Calculated properties

the Bethe-Salpeter equation (on r2SCAN's bands) gives rhombohedral ZnScGaO4 [R3m, rhombohedral] (gap: G0W0) a S_1 exciton binding energy (BSE) of 0.343 eV, an E(first bright exciton) − E(S_1) of 0.000 meV and a splitting between the lowest singlet and the first non-dark singlet of 0.000 meV.
the Bethe-Salpeter equation (on r2SCAN's bands) predicts that gamma-Cd(OH)2 has a S_1 exciton binding energy (BSE) of 0.435 eV and an energy of the lowest singlet exciton relative to the lowest triplet of 39.6 meV.